compound	symmetry	case	theory	remark	result
In4BiSb3	I4mm	at 2 GPa	DFT-HSE06	-	density of states within about 0.2 eV of the Fermi level 0.198 states/eV per atom
potassium sodium cadmium telluride (KNaCdTe$_{2}$)	I-4m2	-	DFT-PBEsol	doubtful	mean electronic relative permittivity 6.714; long-wavelength refractive index (mean over directions) 2.591